According to transition-state theory on r²SCAN+rVV10, the reaction [C4H12NSi]* + Ru(tmm)(CO)3 → [C4H12NSi]Ru(tmm)(CO)2* + CO (Ru(tmm)(CO)3 = tricarbonyl(trimethylenemethane)ruthenium) at a full inhibitor layer of bis(dimethylamino)dimethylsilane (bound by SiMe2(NMe2)2 + H* → SiC4H12N* + C2H7N; 2.0 per nm²) on β-Si3N4(0001) with 6.0 OH and 6.0 NH per nm² (1.50 nm² cell, gas at 10 Pa) (remark: not checked against measurements; an unconfirmed saddle; the slab has a lower form; with estimated vibrations) has an activation energy for reaction out of the adsorbed state from the Arrhenius equation at 250 °C of 1.84 eV, a log10(ν / s⁻¹) of the reaction out of the adsorbed state at 250 °C of 12.9, a log10 of the rate constant from the adsorbed state in s⁻¹ at 250 °C of -4.8, a log10 of the reverse rate constant in s⁻¹ at 250 °C of 5.8 and a log10 of the reaction probability per surface collision at 250 °C of -19.9.

According to transition-state theory on optB88-vdW//r²SCAN+rVV10, the reaction [C4H9O3P]H* + MoO2Cl2 → [C4H9O3P]MoO2Cl* + HCl at a full inhibitor layer of butylphosphonic acid (bound by BuPO3H2 + OH* → PC4H10O3* + H2O; 3.4 per nm²) on amorphous TiO₂ with 4.1 OH/nm² (1.46 nm² cell, gas at 10 Pa) (remark: not checked against measurements; from a constrained structure, not a true saddle; one patch of a glass that a learned potential made; the products lie above the transition state; with estimated vibrations) has an activation energy for reaction out of the adsorbed state from the Arrhenius equation at 400 °C of 0.37 eV, a log10 of the rate constant from the adsorbed state in s⁻¹ at 400 °C of 10.5 and a log10 of the reaction probability per surface collision at 400 °C of -4.3.